When largely disordered Zr3Zn on amorphous HfO2 is calculated with r2SCAN with HSE06 band edges (remark: a learned potential made the glass; doubtful), the p-type Schottky barrier is 4.314 eV.
We ran r2SCAN with hybrid band edges on the a-Nd₀.₆Sc₀.₄O₁.₀₉N₀.₂₇/GaN heterojunction (remark: a learned potential made the glass; 4f levels left out) and found that its valence-band edge of GaN above that of Nd₀.₆Sc₀.₄O₁.₀₉N₀.₂₇ is -0.621 eV.
When the a-Ba₀.₆Ti₀.₄O₁.₂N₀.₁₃/GaN heterojunction is calculated with r2SCAN with hybrid band edges (remark: a learned potential made the glass), the valence-band edge of GaN above that of Ba₀.₆Ti₀.₄O₁.₂N₀.₁₃ is -0.106 eV.
When the a-Al₂O₃/largely disordered LaTi interface is calculated with r2SCAN with HSE06 band edges (remark: a learned potential made the glass; doubtful), the p-type Schottky barrier is 4.97 eV.
When the a-ZrO₂/crystalline Ir₃Ta interface, with 2 O/nm² at the interface is calculated with r2SCAN with HSE06 band edges (remark: a learned potential made the glass; doubtful), the p-type Schottky barrier is 2.996 eV.
We ran r2SCAN with HSE06 band edges on the a-ZrO₂/largely disordered AuTi interface, with 2 O/nm² at the interface (remark: a learned potential made the glass; doubtful) and found that its p-type Schottky barrier is 3.998 eV.
We ran r2SCAN with HSE06 band edges on the a-Al₂O₃/largely disordered AlZn interface, with 4.5 O/nm² at the interface (remark: a learned potential made the glass; doubtful) and found that its p-type Schottky barrier is 4.654 eV.
When the a-HfSiO₄/largely disordered Mg₃Ti interface, with 4.5 O/nm² at the interface is calculated with r2SCAN with HSE06 band edges (remark: a learned potential made the glass; doubtful), the p-type Schottky barrier is 5.155 eV.